RPBE//rev-vdW-DF2 predicts that cyclo[CH$_2$CH$_2$CH$_2$CH$_2$CH$_2$CH]* → cyclo[CH$_2$CH$_2$CH$_2$CH$_2$CHCH]* + H* on Ir(111) (remark: not checked against measurements) has a reaction energy at infinite separation of the adsorbed species of -0.04 eV.
optB88-vdW//rev-vdW-DF2 predicts that RuH(PF$_2$)(PF$_3$)$_2$(ads) → Ru(PF$_2$)(PF$_3$)$_2$(ads) + H(ads) on the Ru(0001) surface (remark: this method puts whole depositions too far uphill) has a reaction energy at infinite separation of the adsorbed species of 0.07 eV.
rev-vdW-DF2 predicts that AlI$_3$(ads) → AlI$_2$(ads) + I(ads) on the Mo(111) surface (remark: this method puts whole depositions too far uphill) has a reaction energy at infinite separation of the adsorbed species of -0.62 eV.
r²SCAN+rVV10//rev-vdW-DF2 predicts that the bond-breaking step that turns adsorbed CH$_3$CHCH$_2$N(CH$_3$)CH$_3$ into adsorbed CH$_3$CHCHN(CH$_3$)CH$_3$ plus hydrogen adatom on Ni/Si-terminated NiSi(111) (remark: not checked against measurements) has a reaction energy at infinite separation of the adsorbed species of -0.27 eV.
rev-vdW-DF2 gives the reaction Al(C2H5)2(Cp)* → Al(C2H5)(Cp)* + C2H5* on Al/Sc-terminated Al3Sc(111) (remark: this method puts whole depositions too far uphill) a reaction energy at infinite separation of the adsorbed species of -0.08 eV.
RPBE//rev-vdW-DF2 gives decomposition of adsorbed Co(CH$_2$CHCH$_2$)(CO)$_2$ to adsorbed Co(CH$_2$CHCH$_2$)(CO) and adsorbed CO on Al/Co-terminated CoAl(110) (remark: this method puts whole depositions too far uphill) a reaction energy at infinite separation of the adsorbed species of -0.04 eV.
rev-vdW-DF2 gives dissociation of adsorbed SiHF$_3$ into SiF$_3$* and H* on Si-terminated Mo$_5$Si$_3$(110) (remark: not checked against measurements) a reaction energy at infinite separation of the adsorbed species of -1.08 eV.
rev-vdW-DF2 on r²SCAN+rVV10 geometries predicts that the reaction Si-Si + H2 → Si-H + H-Si of one molecule with one Si-Si bond in amorphous SiC:H dielectric whose H atomic fraction is 42% (represented by Si$_{40}$C$_{44}$H$_{60}$) (one typical site, d(Si–Si) = 2.41 Å, attacked Si bound to 3 C + 1 Si, leaving Si to 3 C + 1 Si, ∠(attacked–leaving–neighbor) = 100°, 104°, 118°) (remark: the same calculation in r2SCAN+rVV10 missed its lab check on reaction energies; the glass is a bond-switching model) has a reaction energy relative to the gas-phase molecule and the pristine glass (negative = exothermic) of 0.33 eV.
RPBE//rev-vdW-DF2 gives decomposition of adsorbed Ti(CH$_3$)(NH)Cl$_3$ to adsorbed Ti(CH$_3$)Cl$_3$ and adsorbed NH on N/Ti-terminated TiN(100) (remark: this method puts whole depositions too far uphill) a reaction energy at infinite separation of the adsorbed species of 0.51 eV.
rev-vdW-DF2 gives the splitting of SiH$_3$SiH$_2$SiH$_2$* into SiH$_3$SiH$_2$* and SiH$_2$* on the Mo$_3$Si(110) surface with silicon as the outermost layer (remark: not checked against measurements; an adsorbate has partly split) a reaction energy at infinite separation of the adsorbed species of -0.96 eV.
PBE0-D3(BJ) on r²SCAN+rVV10 geometries gives the reaction Si-N + HF → Si-F + H-N of one molecule with one Si-N bond in Si$_4$O$_5$N$_2$ (amorphous) (one representative bond, length 1.71 Å, reacting Si center with 1 O and 3 N neighbors, departing N with 3 Si at 113° and 119° relative to the bond) (remark: the same calculation in r2SCAN+rVV10 missed its lab check on reaction energies; a learned potential made the glass; the attacked bond doesn't fully break) a reaction energy relative to the gas-phase molecule and the pristine glass (negative = exothermic) of 0.42 eV.
rev-vdW-DF2 predicts that cyclo[CCHCH(O)CH$_2$CH$_2$CH]* → cyclo[CCCH$_2$CH$_2$CH(O)CH]* + H* on W(110) (remark: not checked against measurements) has a reaction energy at infinite separation of the adsorbed species of -0.91 eV.
r²SCAN+rVV10 predicts that the reaction O-[C4H12NSi]* + Ru(EtCp)2 → O-Ru(EtCp)* + [C4H12NSi]EtCp (Ru(EtCp)2 = bis(ethylcyclopentadienyl)ruthenium) at a full inhibitor layer of bis(dimethylamino)dimethylsilane (bound by SiMe2(NMe2)2 + H* → SiC4H12N* + C2H7N; 0.7 per nm²) on amorphous SiO$_2$ with a methylated surface, used as a model of SiOCH, having 2.8 Si-CH$_3$ and 1.4 OH per square nanometer (surface cell area 1.45 nm²) (remark: not checked against measurements; one patch of a glass that a learned potential made; the slab may have a lower form) has a reaction energy from the separated reactants to the adsorbed products of 2.95 eV and a reaction energy between isolated reactants and isolated products of 3.64 eV.
rev-vdW-DF2 gives the reaction CH2C* → CH2* + C* on Si-terminated hexagonal MoSi2(10-11) (remark: not checked against measurements) a reaction energy at infinite separation of the adsorbed species of 0.04 eV.
ωB97M-V//r²SCAN+rVV10 predicts that the reaction O-H* + SiMe3(OMe) → O-SiMe3* + MeOH (SiMe3(OMe) = methoxytrimethylsilane) on a-Al$_2$O$_3$ with an OH site density of 7.2 sites/nm² (surface cell area 1.11 nm²) (remark: not checked against measurements; one patch of a glass that a learned potential made; the slab has a lower form) has a reaction energy from the separated reactants to the adsorbed products of -0.79 eV, a reaction energy between isolated reactants and isolated products of 0.06 eV, an overall energy change from isolated reactants to isolated products (with annealing of the surface) of -0.07 eV and a by-product desorption energy of 0.85 eV.
r²SCAN+rVV10//rev-vdW-DF2 gives HCOO(ads) → CO$_2$(ads) + H(ads) on the Co(0001) surface (remark: not checked against measurements) a reaction energy at infinite separation of the adsorbed species of 0.30 eV.
optB88-vdW//rev-vdW-DF2 gives H$_2$O(ads) → OH(ads) + H(ads) on the Cu(111) surface (remark: not checked against measurements) a reaction energy at infinite separation of the adsorbed species of 0.02 eV.
r²SCAN+rVV10 gives the reaction Si-H* + aniline → Si-NHPh* + H2 on H-terminated Si(100)-(2×1), one H per surface dimer atom (surface cell area 1.18 nm²) (remark: not checked against measurements) a reaction energy from the separated reactants to the adsorbed products of -0.38 eV, a reaction energy between isolated reactants and isolated products of -0.31 eV and a by-product desorption energy of 0.06 eV.
RPBE//rev-vdW-DF2 gives dissociation of adsorbed SiH$_2$I into SiH$_2$* and I* on Si-terminated TaSi$_2$(10$\bar{1}$2) (remark: not checked against measurements; the surface itself rearranges) a reaction energy at infinite separation of the adsorbed species of -0.42 eV.
r²SCAN+rVV10 predicts that the reaction OH* + AcOH → OAc* + H2O (AcOH = acetic acid) on Cu2O(100) with 5.6 bridging OH per nm² (a model of copper's native oxide) (1.43 nm² cell) (remark: not checked against measurements) has a reaction energy from the separated reactants to the adsorbed products of -0.54 eV, a reaction energy between isolated reactants and isolated products of -0.21 eV and a by-product desorption energy of 0.33 eV.
rev-vdW-DF2 gives the reaction IrF4* → IrF3* + F* on Al/Ir-terminated IrAl(110) (remark: this method puts whole depositions too far uphill) a reaction energy at infinite separation of the adsorbed species of -0.25 eV.
rev-vdW-DF2 gives dissociation of adsorbed HCN into CN* and H* on Al-terminated RuAl(100) (remark: not checked against measurements) a reaction energy at infinite separation of the adsorbed species of 0.18 eV.
optB88-vdW//r²SCAN+rVV10 gives the reaction Hf(NMe2)4 → HfC8H24N4(H)* (in which the surface's O-H bond parts, with what it took from the surface in brackets; Hf(NMe2)4 = tetrakis(dimethylamido)hafnium) at a full inhibitor layer of CF3COOH (bound by CF3COOH + OH* → C2O2F3* + H2O; 4.2 per nm²), less one molecule per cell, on amorphous HfO2 with 6.7 OH per nm² (1.19 nm² cell) (remark: not checked against measurements; one patch of a glass that a learned potential made) a reaction energy from the separated reactants to the adsorbed products of -1.56 eV.
optB88-vdW//rev-vdW-DF2 gives CHCHCCHCHC(ads) → CCHCHCCHC(ads) + H(ads) on the Ni(111) surface (remark: not checked against measurements) a reaction energy at infinite separation of the adsorbed species of -0.01 eV.
rev-vdW-DF2 gives the bond-breaking step that turns adsorbed SiHCl$_2$ into adsorbed SiCl$_2$ plus hydrogen adatom on Si/Ti-terminated Ti$_5$Si$_3$(0001) (remark: not checked against measurements; the program warned about an electronic state) a reaction energy at infinite separation of the adsorbed species of -0.97 eV.
r²SCAN+rVV10//rev-vdW-DF2 gives the SiH$_3$SiH$_2$* ⟶ SiH$_3$* + SiH$_2$* dissociation on the mixed Ru/Si-terminated (110) facet of RuSi (CsCl type) (remark: not checked against measurements; a bond is so stretched that an adsorbate may be little more than its pieces) a reaction energy at infinite separation of the adsorbed species of 0.28 eV.
RPBE//r²SCAN+rVV10 gives the etch step *NbBr4 + *Br → NbBr5(g) (the Nb is an adatom, and takes Br from the terrace) on Nb(110) at a terrace loading of 3.3 Br/nm² (1.23 nm² supercell) (remark: not checked against measurements; its electronic state is in doubt) an E(adsorbed product, lowest form found) − E(reactant state) of 0.35 eV and a product desorption energy from the most stable adsorption geometry found of 3.89 eV.
optB88-vdW//rev-vdW-DF2 gives the bond-breaking step that turns adsorbed AlH$_3$Cl into adsorbed AlH$_2$Cl plus hydrogen adatom on Al/Rh-terminated RhAl(110) (remark: this method puts whole depositions too far uphill) a reaction energy at infinite separation of the adsorbed species of -0.36 eV.
r²SCAN+rVV10//rev-vdW-DF2 gives dissociation of adsorbed CH$_2$C into CHC* and H* on Al-terminated Al$_3$Ti(110) (remark: not checked against measurements) a reaction energy at infinite separation of the adsorbed species of 0.50 eV.
optB88-vdW//rev-vdW-DF2 predicts that the reaction W((CH3)3CN)(N(CH3)2)2* → W((CH3)3CN)(N(CH3)2)* + N(CH3)2* on Si-terminated tetragonal WSi2(112) (remark: this method puts whole depositions too far uphill) has a reaction energy at infinite separation of the adsorbed species of -0.61 eV.
optB88-vdW//rev-vdW-DF2 predicts that the reaction cyclo[CCHCCHCH]* → CHCCHCHC* on N-terminated ε-TaN(10-11) (remark: not checked against measurements) has a reaction energy at infinite separation of the adsorbed species of -0.30 eV.
rev-vdW-DF2 gives the bond-breaking step that turns adsorbed CNH$_2$ into adsorbed CNH plus hydrogen adatom on Hf/N-terminated HfN(100) (remark: not checked against measurements; the program warned about an electronic state) a reaction energy at infinite separation of the adsorbed species of -0.85 eV.